{"compound": "L12 ZrAl₃", "method": "EAM (force field)", "remark": "without LO-TO splitting", "highest phonon wavenumber at q = 0 (without LO–TO splitting) [1/cm]": 261}
{"compound": "cubic SbRh₃", "space_group": "No. 221", "system": "under biaxial strain of -2.4% in the (001) plane", "method": "hybrid DFT (HSE06)", "theoretical band gap E_g [eV]": 0.00}